Within HSE03, the (11-20) surface of Cu3NiSr2Si2 (space group P3m1) (10.2 Å film) is found to have an average DOS within approximately ±0.2 eV of the Fermi level of 0.372 states/eV per atom.
Within DFT-r2SCAN, the (100) surface of V2CoNi2Si4 (space group I4mm) (5.7 Å film) is found to have an average DOS within approximately ±0.2 eV of the Fermi level of 0.524 states/eV per atom.
The (100) surface of YGeS (space group I4/mmm) (3.7 Å film) was studied in DFT (LDA), where its average DOS within approximately ±0.2 eV of the Fermi level equals 0.713 states/eV per atom.
Within DFT-HSE06, BiIn2Au2 (space group Cmc21) is found to have an average DOS within approximately ±0.2 eV of the Fermi level of 0.279 states/eV per atom.
Within DFT-r2SCAN, the (001) surface of Rh2Cr (space group Cmcm) (10.5 Å film) is found to have an average DOS within approximately ±0.2 eV of the Fermi level of 1.174 states/eV per atom.
A (100) film of Hf2In5 (about 10 Å thick, with Mg for the outermost In) was studied in DFT-HSE06, where its average DOS within approximately ±0.2 eV of the Fermi level equals 0.718 states/eV per atom.
Within DFT-r2SCAN, a (11-20) film of Ta2Nb2C3 (about 8 Å thick (on the ordered crystal's own axes), with V for the outermost Ta) is found to have an average DOS within approximately ±0.2 eV of the Fermi level of 0.466 states/eV per atom, a spin polarisation in the vicinity of the Fermi level of 4.18 % and a highest spin magnetic moment among all atomic sites of 1.189 μ_B.
The (101) surface of Cu2La2CaO6 (space group I4/mmm) (3.7 Å film) was studied in r2SCAN+D3(BJ), where its average DOS within approximately ±0.2 eV of the Fermi level equals 0.421 states/eV per atom.